{"formula": "tetragonal Ba1 Ca1 Hf2 O6", "sg": "P4/mmm", "xc": "HSE06@PBE", "theoretical minimum direct band gap [eV]": 5.540}
{"formula": "tetragonal Hf2 O8 Ti1 Zr1", "sg": "P4̄m2", "case": "ε_biax = +1.6% in the (001) plane", "xc": "LDA", "lattice parameter a [Å]": 3.968, "cell parameter along the c axis [Å]": 10.03, "density ρ [g/cm^3]": 6.562, "average nearest-neighbour interatomic distance [Å]": 2.010, "smallest first-neighbour distance of zirconium [Å]": 2.051, "perpendicular strain ε_⊥ along the (001) normal [%]": -1.984}
{"formula": "orthorhombic Al1 Ga2 In1 Sb4", "sg": "Pmm2", "xc": "r2SCAN", "volume [Å³/atom]": 31}
{"formula": "trigonal Mo1 O9 Te2", "sg": "P3̄m1", "xc": "PBEsol", "remark": "doubtful", "heat of formation [eV/atom]": -1.2}
{"formula": "trigonal As1 Ga1 In2 Sb2", "sg": "P3m1", "xc": "HSE06", "theoretical VBM–CBM gap [eV]": 0.0}
{"formula": "TiWCo4", "sg": "F-43m", "case": "-1% uniaxial strain along [110]", "xc": "EAM (force field)", "volume [Å³/atom]": 13}
{"formula": "O3 Tl4", "case": "sheet, +2% in-plane biaxial strain", "xc": "PBEsol", "ionization energy [eV]": 4.7}
{"formula": "B2 RhAl", "sg": "Pm-3m", "xc": "AM05", "bulk modulus K [GPa]": 212}
{"formula": "hexagonal GdH₃O₃", "case": "ε_biax = +0.5% in the (0001) plane", "xc": "PBE", "perpendicular strain ε_⊥ along the (0001) normal [%]": -0.335}
{"formula": "tetragonal Ca1 O3 Zr1", "sg": "P4mm", "case": "using the PbZrO₃ cell parameters", "xc": "PBE", "remark": "without LO-TO splitting", "highest optical phonon frequency at Γ [cm-1]": 561}
{"formula": "Ni8CN", "sg": "Fm-3m", "xc": "PBE", "heat of formation [eV/atom]": 0.1}
{"formula": "tetragonal Nb1 O6 Pb2 Sn1", "sg": "P4/mmm", "case": "P = 9 GPa", "xc": "revPBE", "DOS at E_F [states/eV per atom]": 0.395}